DFT results

Crystal	Space group	System	Functional	Remark	Mean phonon-defect scattering rate from the force-constant change alone (0.5 THz) [ns⁻¹]	Mean phonon-defect scattering rate from the force-constant change alone (1 THz) [ns⁻¹]	Mean phonon-defect scattering rate from the force-constant change alone (1.5 THz) [ns⁻¹]	Mean phonon-defect scattering rate from the force-constant change alone (2 THz) [ns⁻¹]	Mean phonon-defect scattering rate from the force-constant change alone (3 THz) [ns⁻¹]	Mean phonon-defect scattering rate from the force-constant change alone (4 THz) [ns⁻¹]
rhombohedral indium gallium zinc oxide	R3m, #160	Co-for-In substitution, ordered structure, charge state +1, 1 unpaired electron, free-carrier scattering neglected, defect concentration 1 × 10²⁰ cm⁻³	PBEsol (partly with r2SCAN force constants) + T-matrix and Boltzmann transport	the same calculation in r2SCAN missed its lab check on dopants that give free carriers; the defect's scattering is probably a little low; leaves out scattering by the defect's spin or reorientation; the change in the bonds probably reaches beyond the atoms calculated; the real, disordered material conducts heat much less well; sensitive to a small gap between the defect's levels	0.025	0.39	2.0	5.5	28	74